ScAgSb2 (scandium silver antimonide) (P4/nmm)
functional: r²SCAN
interband ε2 (3 eV): 16
interband ε2 (5 eV): 8.5

YIr3Zn2 (P6/mmm)
functional: r²SCAN
interband ε2 (3 eV): 9.7
interband ε2 (5 eV): 6.1

La-Y-Ir compound LaY2Ir9 (R-3m)
functional: r²SCAN
interband ε2 (3 eV): 18
interband ε2 (5 eV): 8.0

Ta3MoGa2C2 (tantalum molybdenum gallium carbide) (P3m1)
functional: r²SCAN
interband ε2 (0.5 eV): 42
interband ε2 (0.75 eV): 32
interband ε2 (1 eV): 34
interband ε2 (1.25 eV): 36
interband ε2 (1.5 eV): 23
interband ε2 (2 eV): 15

CaLa2Rh4As3 (calcium lanthanum rhodium arsenide) (P-4m2)
functional: r²SCAN
interband ε2 (0.5 eV): 19
interband ε2 (0.75 eV): 23
interband ε2 (1 eV): 26
interband ε2 (1.25 eV): 23
interband ε2 (1.5 eV): 13
interband ε2 (2 eV): 25

Sr-Ca-Pt-Ag compound SrCaPtAg (Amm2)
functional: r²SCAN
interband ε2 (0.5 eV): 19
interband ε2 (0.75 eV): 14
interband ε2 (1 eV): 9.3
interband ε2 (1.25 eV): 10
interband ε2 (1.5 eV): 18
interband ε2 (2 eV): 14

Ti-Pd-Zn compound TiPd2Zn (Fm-3m)
functional: r²SCAN
interband ε2 (3 eV): 13
interband ε2 (5 eV): 7.4

Ta-Pd-Al compound TaPd5Al (P4/mmm)
functional: r²SCAN
interband ε2 (0.5 eV): 14
interband ε2 (0.75 eV): 18
interband ε2 (1 eV): 21
interband ε2 (1.25 eV): 26
interband ε2 (1.5 eV): 23
interband ε2 (2 eV): 34